crystal, theory, interface energy per unit area [J/m^2]
Gd3Si5 on AlGaN2(000-1), DFT (r2SCAN), 0.56
Si (110) with a NbRh3 overlayer, DFT (r2SCAN), -0.83
ScNi5 on ZnO(0001), DFT (r2SCAN), -0.77
"Si (001) with a PtSi overlayer, with Cl segregated at the interface", DFT (r2SCAN), 0.70
ZrNi3 on AlN(10-10), DFT (r2SCAN), 1.55
HfRh3 on Ge(001), DFT (r2SCAN), 0.26
diamond (001) with a TiNi overlayer, DFT (r2SCAN), 2.53
ZnTe (001) with a BaSi overlayer, DFT (r2SCAN), -1.44
6H-SiC (0001) with a Hf2Si overlayer, DFT (r2SCAN), 1.60
La2Ni3 on CdZnTe2(001), DFT (r2SCAN), -1.23
VIr on diamond(111), DFT (r2SCAN), 3.61
AlAs (001) with a Re overlayer, DFT (r2SCAN), 1.71
GaN (0001) with a ZrPt3 overlayer, DFT (r2SCAN), 1.31
GaAs (001) with a NbPd3 overlayer, DFT (r2SCAN), 0.57
HfC on Ge(001), DFT (r2SCAN), 1.11
6H-SiC (000-1) with a ScPt3 overlayer, DFT (r2SCAN), 1.31
ZnO (0001) with a MgCu2 overlayer, DFT (r2SCAN), -2.58
SiGe (110) with a ScNi5 overlayer, DFT (r2SCAN), -0.60
Ir2P on Si(111), DFT (r2SCAN), -0.34
Ta2Ni on β-Ga2O3(001), DFT (r2SCAN), -1.14
GaN (0001) with a PtIn2 overlayer, DFT (r2SCAN), 1.69
"Si (001) with a Sr5Si3 overlayer, with Te segregated at the interface", DFT (r2SCAN), -0.31
c-BN (001) with a TiN overlayer, DFT (r2SCAN), 3.52
Si (110) with a NbTe2 overlayer, DFT (r2SCAN), 1.01